At the DFT-PBEsol level, a neutral Au-on-Pt antisite (next to 12 Pt) in Pt7Au (space group Fm-3m) (32-atom cell) shows a near-Fermi-level density of states (DOS, window half-width ≈ 0.4 eV) of 1.224 states/eV per atom.
According to DFT-PBEsol, TaRu (space group R-3m) has a near-Fermi-level density of states (DOS, window half-width ≈ 0.4 eV) of 1.105 states/eV per atom.